| formula | symmetry | case | functional | remark | ¹⁰¹Ru quadrupole coupling constant C_Q [MHz] |
|---|---|---|---|---|---|
| wurtzite ZnO | #186 | substitutional Ru impurity at the Zn site, charge +1, spin 5/2, about C3v symmetry, nucleus: Ru with 4 O at 2.04 to 2.05 Å, part of the defect and with the most spin | PBEsol on HSE06 geometries | not checked against measurements | 14.1 |